Within DFT (r2SCAN), Ti2HfMo2 [R-3m, rhombohedral] is found to have a DOS near EF (about ±0.2 eV) of 1.074 states/eV per atom, a polarization-averaged intraband plasma energy of 3.779 eV, a free-carrier plasma energy in the ab plane of 3.305 eV, an unscreened plasma frequency along c of 4.582 eV, an orientationally averaged ρλ figure of merit of 10.61 10⁻¹⁶ Ω m² and a ρ0λ within the basal plane of 12.44 10⁻¹⁶ Ω m².
VZr2 [P6/mmm, hexagonal] was studied in SOGGA, where its DOS near EF (about ±0.2 eV) equals 0.879 states/eV per atom, its Fermi-surface average of vF equals 3.285 10⁵ m/s, its spin polarization ratio near the Fermi energy equals 23.66 %, its Hill shear modulus equals 43.93 GPa, its Young's modulus (Voigt–Reuss–Hill average) equals 116.5 GPa and its second-order elastic constant C11 equals 197.0 GPa.
Nb2PtPd [I4/mmm] was studied in DFT-PBEsol (remark: without LO-TO splitting), where its highest Γ-point phonon frequency equals 248 cm^-1.
Rb2K2BeAsP [R3m] was studied in hybrid DFT (HSE06), where its maximum zone-centre vibrational frequency of the computational cell equals 834.0 cm^-1 and its Rb2K2BeAs2–Rb2K2BeP2 mixing energy (R-3m endmembers as reference) equals 0.425 meV/atom.
WTi3CN [Amm2, orthorhombic] was studied in SOGGA, where its DOS near EF (about ±0.2 eV) equals 0.508 states/eV per atom.
Within rVV10, MgYFe4 [F-43m, cubic] is found to have a theoretical band gap Eg of 0.00 eV.
Ba3Sr3P3ICl2 [Cm, monoclinic] ((001) in-plane biaxial strain of -3.6%) was studied in hybrid DFT (HSE06) (remark: without LO-TO splitting), where its highest Γ-point phonon frequency equals 264 cm^-1.
SnSiGe2 [R3m] was studied in DFT (r2SCAN), where its V/N equals 24.9 Å3/atom.
Mo3Cu [Immm, orthorhombic] (with the lattice vectors of Mo3Ag) was studied in DFT-PBEsol, where its dimensionless electron–phonon coupling λel-ph equals 0.804 and its electronic MFP λe (T = 300 K) equals 2.907 nm.
Within PET-MAD-S 1.6 (machine-learned potential), GaAl3BAs5 [R3m] (remark: without LO-TO splitting) is found to have a highest Γ-point phonon frequency of 617 cm^-1.
Within DFT (LDA), Zn5CdTe6 [P31m, trigonal] is found to have a theoretical band gap Eg of 1.21 eV.
Co4Ni2Al3In3 [I4/mmm] was studied in PET-OMat-S (machine-learned potential), where its isotropic aggregate VS equals 2.103 km/s and its Debye temperature derived from elastic moduli equals 296.1 K.
Within BLYP, KNa3S4O10 [Pm, monoclinic] (remark: doubtful) is found to have a directionally averaged hole effective mass (harmonic mean) of 5.672 mₑ.
Within hybrid DFT (HSE06), La3Tl3S3TeSe2 [Cm, monoclinic] is found to have a V/N of 32.1 Å3/atom.
NaAgF2 [P21/m, monoclinic] (+2% axial strain along [100] at fixed cross-section) was studied in DFT (r2SCAN), where its average distance from each atom to its closest neighbor equals 2.305 Å, its smallest first-neighbour distance of silver equals 2.386 Å and its d_max from Ag to its first coordination shell equals 2.916 Å.
Within DFT (r2SCAN), Na2PdPtP2S8 [Fmmm, orthorhombic] is found to have a V/N of 23.8 Å3/atom.
PtNiTe4 [C2/m] was studied in HSE06+D3(BJ), where its theoretical band gap Eg equals 0.00 eV.
Sr2CdI6 [P-31m, trigonal] was studied in DFT (LDA), where its average electronic part of the relative permittivity equals 4.317, its long-wavelength refractive index n∞ averaged over polarisation directions equals 2.078 and its signed birefringence (nε − nω) equals -0.090.
Sc4BS3 [Cmmm, orthorhombic] was studied in PET-MAD-S 1.6 (machine-learned potential), where its Hill shear modulus equals 68.45 GPa, its Young's modulus (Voigt–Reuss–Hill average) equals 165.2 GPa, its Poisson's ratio from the Hill-averaged bulk and shear moduli equals 0.207, its polycrystalline P-wave velocity equals 7.339 km/s, its isotropic aggregate VS equals 4.461 km/s and its Debye temperature derived from elastic moduli equals 567.3 K.
SrAgIn2Ge [I4mm, tetragonal] was studied in MS-B86bl, where its heat of formation equals -0.39 eV atom⁻¹.
Within DFT-PBEsol, Ba2Mg2As2O [I4/mmm, tetragonal] is found to have a V/N of 23.2 Å3/atom.
In the lab, Cu2GeS3 (phase not stated) shows a thermal conductivity of 1.2 W/(m K) (300 K, with excess Ge). Within DFT-PBEsol, Cu2GeS3 (copper germanium sulphide) [Imm2, orthorhombic] is found to have a wavenumber of the lowest-lying optical phonon at the Brillouin zone centre (negative if imaginary) of 68.02 cm^-1, a κl,avg (300 K) of 9.506 W/m-K and an average lattice thermal conductivity of the isotopically pure crystal at 300 K of 9.628 W/m-K.
Within DFT-PBEsol, MAX-phase Ta2GaC (remark: without LO-TO splitting) is found to have a highest Γ-point phonon frequency of 686 cm^-1.
SrAl2Zn2Ga2 [R-3m, rhombohedral] (with the lattice vectors of SrMg2Zn2Ga2) was studied in AM05, where its DOS near EF (about ±0.2 eV) equals 0.325 states/eV per atom.
LaPd2As2 [Fmmm] was studied in DFT-PBEsol, where its V/N equals 19.0 Å3/atom.
As measured, unstrained TiO2 (phase not stated) has a refractive index of 2.6 (at 1060 nm, 298 K). As measured, unstrained TiO2 (rutile, P42/mnm) has an electronic permittivity of 7.37 (weighted mean over directions). baddeleyite-type TiO2 [P21/c] (+4.5% shear strain between [100] and [010]) was studied in r²SCAN+D3(BJ), where its wavenumber of the lowest-lying optical phonon at the Brillouin zone centre (negative if imaginary) equals 124.9 cm^-1, its average electronic part of the relative permittivity equals 6.914 and its long-wavelength refractive index n∞ averaged over polarisation directions equals 2.629.
Within WC, MgMoN2 [P63/mmc] (+2.4% biaxial strain in the (11-20) plane, other dimensions held) is found to have a theoretical direct band gap of 1.527 eV.
Experiment gives AlSb (cubic) a smallest direct gap of 2.3 eV (4.2 K, at the Γ point). Within evGW0@r²SCAN, AlSb [P42/mnm] is found to have a theoretical direct band gap of 1.736 eV.
Within DFT (r2SCAN), LaInGaSn [Pmmm, orthorhombic] (remark: doubtful) is found to have a Fermi-surface average of vF of 6.200 10⁵ m/s.
Heusler MnCo2Ge was studied in DFT-PBEsol (remark: without LO-TO splitting), where its highest Γ-point phonon frequency equals 277 cm^-1.
HfSeTe [P-3m1, trigonal] was studied in optB88-vdW, where its wavenumber of the lowest-lying optical phonon at the Brillouin zone centre (negative if imaginary) equals 21.71 cm^-1.
Within AM05, Sc2RuNi [P4/mmm, tetragonal] (pressure: 5 GPa) is found to have a V/N of 15.1 Å3/atom.